Calculated properties

Compound  Symmetry  Theory  Magnetic moment [μ_B/atom]
lead orthosilicate  #5  r²SCAN+rVV10  0.0